Computed values

a near-interface Si dangling bond backbonded to 2 Si + 1 O, SiO2 on Si(001), model 3 (0.7 Å into the Si from interface 2, total charge 0, reaction: Si-H + H′2 → Si-H′ + HH′) was studied in r2SCAN (remark: one path at one site in one model; the products have a lower arrangement; the same calculation in HSE06 missed its lab check), where its energy of the final state relative to the neutral passivated site alone and H2 in the gas equals 0.86 eV. Within r2SCAN+rVV10, a Si dangling bond (backed by two Si and one Ge, a centre of the Pb family) near the interface of SiO2 layer on Si0.5Ge0.5(001) strained to match silicon in-plane (0.9 Å into the Si0.5Ge0.5 from interface 1, total charge 0, reaction: Si-H + H′2 → Si-H′ + HH′) (remark: one path at one site in one model; the products have a lower arrangement; the same calculation in HSE06 missed its lab check) is found to have an energy of the final state relative to the neutral passivated site alone and H2 in the gas of 0.06 eV.